DFT results

LAK predicts that a neutral Nb-on-W antisite in TiNbWN3 (P3m1) (24-atom cell) has a density of states within about 0.4 eV of the Fermi energy of 0.297 states/eV per atom.
vdW-DF predicts that O substituting for N (site 6 of 6) in Ti6HfCN6 (R3m) (16.7% O) has a density of states within about 0.4 eV of the Fermi energy of 0.439 states/eV per atom.